| Compound | Symmetry | Method | Result |
|---|---|---|---|
| PbTe3 | P4/mmm | SCAN | V/N 33 Å³ per atom |
| Sr3Co2O6 | I4/mmm, no. 139 | PET-OMat-S (machine-learned potential) | Hill-averaged shear modulus GH 42.32 GPa; E_Hill 108.5 GPa; elastic constant C11 101.3 GPa; elastic constant C12 68.05 GPa; elastic constant C13 62.00 GPa; elastic constant C33 176.9 GPa |
| Sc3ZnAl2 | P4/mmm | r²SCAN+rVV10+SOC | V/N 19 Å³ per atom |
| Ca2InSbO6 | C2/m, no. 12 | Hartree-Fock+SOC | V/N 13 Å³ per atom |